Simulation summary

hydroxylated, reconstructed SrO-terminated (001) surface of tetragonal SrTiO3, with OH bridging two Sr and lattice OH, after adsorbing 6.6 HCl per nm², reaction HCl(g) → HCl(surface, split or whole), 1.21 nm^2 surface supercell by rev-vdW-DF2//r2SCAN+rVV10 (remark: not checked against measurements; a rebuilt layer, which a real surface needn't reach) => mean reaction energy (from zero up to this coverage) -1.56 eV, mean reaction energy (from 5.0 per nm² up to this coverage) -1.38 eV
GaN (0001) face bearing NH3 on one in four first-layer Ga atoms and NH2 on all the others, once Br has displaced 1.0 NH2/nm², reaction NH2(surface) + HBr(g) → Br(surface) + NH3(g), 1.05 nm^2 surface supercell by HSE06//r2SCAN+rVV10 (remark: not checked against measurements; the polar slab has an unscreened field) => mean reaction energy (from zero up to this coverage) -1.25 eV
Rh(100) surface carrying 10.5 adsorbed sulfur atoms per nm², with no termination before adsorption, reaction S(g) → S(surface), 1.15 nm^2 surface supercell by r2SCAN+rVV10 (remark: this method missed its lab check; a rebuilt layer, which a real surface needn't reach; its electronic state is in doubt; r2SCAN+rVV10's magnetism here may be an artefact) => mean reaction energy (from zero up to this coverage) -5.28 eV
Nb(110) surface carrying 1.1 adsorbed fluorine atoms per nm², with no termination before adsorption, reaction 1/2 F2(g) → F(surface), 0.92 nm^2 surface supercell by RPBE//r2SCAN+rVV10 (remark: r2SCAN+rVV10 missed its lab check) => mean reaction energy (from zero up to this coverage) -4.32 eV
originally bare ZrN(100) in which 4.8 N per nm² were replaced by 2 O apiece, reaction N(surface) + 2 H2O(g) → 2 O(surface) + NH3(g) + 1/2 H2(g), 0.84 nm^2 surface supercell by r2SCAN+rVV10 (remark: not checked against measurements; a rebuilt layer, which a real surface needn't reach) => mean reaction energy (from zero up to this coverage) -2.51 eV, mean reaction energy (from 2.4 per nm² up to this coverage) -2.89 eV
initially bare monoclinic WO3(001), after replacing 3.7 O per nm² by S, reaction O(surface) + H2S(g) → S(surface) + H2O(g), 1.08 nm² cell by rev-vdW-DF2//r2SCAN+rVV10 (remark: not checked against measurements) => mean reaction energy (from zero up to this coverage) 0.09 eV, mean reaction energy (from 2.8 per nm² up to this coverage) 0.09 eV
initially bare α-quartz SiO2(0001), closed by siloxane bridges, after replacing 2.8 O per nm² by S, reaction O(surface) + H2S(g) → S(surface) + H2O(g), 1.44 nm^2 surface supercell by rev-vdW-DF2//r2SCAN+rVV10 (remark: not checked against measurements) => mean reaction energy (from zero up to this coverage) 1.27 eV, mean reaction energy (from 1.4 per nm² up to this coverage) 0.99 eV
initially bare rutile GeO2(110), after replacing 8.4 O per nm² by S, reaction O(surface) + H2S(g) → S(surface) + H2O(g), 1.07 nm^2 surface supercell by r2SCAN+rVV10 (remark: not checked against measurements; a rebuilt layer, which a real surface needn't reach; sensitive to the slab's thickness) => mean reaction energy (from zero up to this coverage) 0.17 eV, mean reaction energy (from 5.6 per nm² up to this coverage) 0.36 eV
surface-hydroxylated hexagonal La2O3(0001) with a rearranged, OH-bearing structure, after adsorption of 5.0 × 10¹⁴ HCl molecules/cm², reaction HCl(g) → HCl(surface, split or whole), 1.20 nm^2 surface supercell by r2SCAN+rVV10 (remark: not checked against measurements; a rebuilt layer, which a real surface needn't reach) => mean reaction energy (from zero up to this coverage) -2.22 eV, mean reaction energy (from 3.3 per nm² up to this coverage) -2.02 eV
β-Si3N4(10-10) with 4.5 NH2 and 4.5 NH per nm², after replacing 0.8 NH2 per nm² by F, reaction NH2(surface) + HF(g) → F(surface) + NH3(g), 1.32 nm² cell by HSE06//r2SCAN+rVV10 (remark: not checked against measurements) => mean reaction energy (from zero up to this coverage) -1.15 eV
Ag(100) surface carrying 3.0 adsorbed fluorine atoms per nm², with no termination before adsorption, reaction 1/2 F2(g) → F(surface), 1.33 nm^2 surface supercell by RPBE//r2SCAN+rVV10 (remark: r2SCAN+rVV10 missed its lab check) => mean reaction energy (from zero up to this coverage) -2.33 eV, mean reaction energy (from 0.8 per nm² up to this coverage) -2.34 eV
bixbyite Y2O3(111) with 4.6 O nm⁻² substituted by S, starting from the clean surface, reaction O(surface) + H2S(g) → S(surface) + H2O(g), 1.94 nm^2 surface supercell by r2SCAN+rVV10 (remark: not checked against measurements; a rebuilt layer, which a real surface needn't reach) => mean reaction energy (from zero up to this coverage) 0.03 eV, mean reaction energy (from 3.1 per nm² up to this coverage) 0.25 eV
initially unpassivated cubic TaN(100) with fluorine adsorbed to an areal density of 5.2 atoms/nm², reaction HF(g) → F(surface) + 1/2 H2(g), 0.77 nm^2 surface supercell by rev-vdW-DF2//r2SCAN+rVV10 (remark: not checked against measurements; r2SCAN+rVV10's magnetism here may be an artefact; the starting surface has a lower form) => mean reaction energy (from zero up to this coverage) -1.82 eV
initially bare Ge(100), with buckled dimers (p(2×2)), after adsorbing 7.8 I per nm², reaction 1/2 I2(g) → I(surface), 1.28 nm² cell by r2SCAN+rVV10 (remark: this method missed its lab check on metals; a rebuilt layer, which a real surface needn't reach) => mean reaction energy (from zero up to this coverage) -1.29 eV, mean reaction energy (from 6.2 per nm² up to this coverage) -0.04 eV
initially clean InP(110) after adsorption of 4.1 N atoms per nm², reaction 1/2 N2(g) → N(surface), 1.47 nm^2 surface supercell by HSE06//r2SCAN+rVV10 (remark: r2SCAN+rVV10 missed its lab check on metals; a rebuilt layer, which a real surface needn't reach) => mean reaction energy (from zero up to this coverage) 0.30 eV, mean reaction energy (from 2.7 per nm² up to this coverage) 0.32 eV
initially bare rutile SnO2(110), after replacing 2.3 O per nm² by S, reaction O(surface) + H2S(g) → S(surface) + H2O(g), 1.29 nm^2 surface supercell by r2SCAN+rVV10 (remark: not checked against measurements; sensitive to the slab's thickness) => mean reaction energy (from zero up to this coverage) -0.63 eV, mean reaction energy (from 1.6 per nm² up to this coverage) -0.55 eV
α-MoO3(010) (initially bare) after replacement of 5.4 O/nm² with 2 Cl per O, reaction O(surface) + 2 HCl(g) → 2 Cl(surface) + H2O(g), 1.29 nm^2 surface supercell by rev-vdW-DF2//r2SCAN+rVV10 (remark: not checked against measurements; a rebuilt layer, which a real surface needn't reach; the slab may be too thin) => mean reaction energy (from zero up to this coverage) -0.20 eV, mean reaction energy (from 3.1 per nm² up to this coverage) -0.43 eV
AlN(10-10), with one OH on each top Al and one H on each top N, after replacing 2.2 OH per nm² by Br, reaction OH(surface) + 1/2 Br2(g) → Br(surface) + 1/2 O2(g) + 1/2 H2(g), 0.93 nm² cell by RPBE//r2SCAN+rVV10 (remark: not checked against measurements; the starting surface has a lower form) => mean reaction energy (from zero up to this coverage) 1.87 eV
OH-covered am-Al2O3 in a rearranged geometry, with 1.8 × 10¹⁴ OH/cm² replaced by Br, reaction OH(surface) + HBr(g) → Br(surface) + H2O(g), 1.11 nm^2 surface supercell by RPBE//r2SCAN+rVV10 (remark: not checked against measurements; a rebuilt layer, which a real surface needn't reach; one patch of a glass that a learned potential made) => mean reaction energy (from 0.9 per nm² up to this coverage) 0.52 eV
Br-for-H exchanged 4H-SiC(000-1) (12.2 per nm²) starting from one H on every top C, reaction H(surface) + 1/2 Br2(g) → Br(surface) + 1/2 H2(g), 0.98 nm^2 surface supercell by RPBE//r2SCAN+rVV10 (remark: r2SCAN+rVV10 missed its lab check on metals; a rebuilt layer, which a real surface needn't reach; on the hexagonally stacked one of this polytype's two terraces) => mean reaction energy (from zero up to this coverage) 1.37 eV
OH-covered m-ZrO2(001) with 7.5 nm⁻² bridge-bonded OH, after one-for-one Br-for-OH exchange of 7.5 OH nm⁻², reaction OH(surface) + HBr(g) → Br(surface) + H2O(g), 1.07 nm^2 surface supercell by RPA@PBEsol//r2SCAN+rVV10 (remark: not checked against measurements) => mean reaction energy (from zero up to this coverage) 0.08 eV
initially bare Pd(100), after adsorbing 19.8 Cl per nm², reaction Cl(g) → Cl(surface), 1.21 nm² cell by RPBE//r2SCAN+rVV10 (remark: r2SCAN+rVV10 missed its lab check; a rebuilt layer, which a real surface needn't reach; its electronic state is in doubt; r2SCAN+rVV10's magnetism here may be an artefact) => mean reaction energy (from zero up to this coverage) -2.01 eV
initially bare Si(111), with adatoms and rest atoms (2×2), after adsorbing 3.9 Cl per nm², reaction 1/2 Cl2(g) → Cl(surface), 1.53 nm² cell by rev-vdW-DF2//r2SCAN+rVV10 (remark: r2SCAN+rVV10 missed its lab check on metals) => mean reaction energy (from zero up to this coverage) -2.56 eV, mean reaction energy (from 2.6 per nm² up to this coverage) -2.40 eV
restructured form of adsorbate-free C54-TiSi2(001) after adsorbing 7.7 F per nm², reaction F(g) → F(surface), 1.57 nm^2 surface supercell by r2SCAN+rVV10 (remark: not checked against measurements; a rebuilt layer, which a real surface needn't reach) => mean reaction energy (from zero up to this coverage) -5.32 eV
fluorinated anatase TiO2(101), with 5.2 terminal F and 5.2 bridging F per nm², after adsorbing 1.7 HF per nm², reaction HF(g) → HF(surface, split or whole), 1.16 nm^2 surface supercell by rev-vdW-DF2//r2SCAN+rVV10 (remark: not checked against measurements; a rebuilt layer, which a real surface needn't reach) => mean reaction energy (from zero up to this coverage) -0.50 eV, mean reaction energy (from 0.9 per nm² up to this coverage) -0.85 eV